Calculated properties

1. Li2Ca4SbAsO2 (#123), carriers: both: HSE06 with spin-orbit coupling where it matters, averaged at 300 K, over all directions ⟨m_h*⟩ (HSE06) 0.21 m_e
2. Be3P2 (#122): HSE06 with spin-orbit coupling where it matters, averaged at 300 K, over all directions ⟨m_h*⟩ (HSE06) 0.36 m_e